{"compound": "CoCu₇", "space_group": "Fmmm, orthorhombic", "method": "DFT-r2SCAN", "ΔH_f [eV per atom]": 0.06}